DFT results

compound; system; functional; remark; highest occupied level of the slab's upper half (relative to vacuum) [eV]; lowest unoccupied level of the slab's upper half (relative to vacuum) [eV]
β-Si3N4(0001) (6.0 NH2/nm², 6.0 NH/nm²) after Cl substitution of 4.0 NH2/nm²; lateral cell area of 1.50 nm²; r2SCAN+rVV10; -; -5.83; -0.78
restructured bare (001) surface of monoclinic HfO2 following uptake of 8.5 HF per nm²; lateral cell area of 1.05 nm²; r2SCAN+rVV10; a rebuilt layer, which a real surface needn't reach; -7.83; -2.78
hydroxylated β-Ga2O3(010) slab with terminal and bridging OH densities of 5.8 and 5.8 nm⁻², respectively, plus 0.7 adsorbed HF per nm²; lateral cell area of 1.37 nm²; HSE06//r2SCAN+rVV10; -; -8.02; -3.31
AlN(10-10), with one OH on each top Al and one H on each top N, after replacing 1.1 OH per nm² by F; lateral cell area of 0.93 nm²; HSE06//r2SCAN+rVV10; the starting surface has a lower form; -7.76; -1.90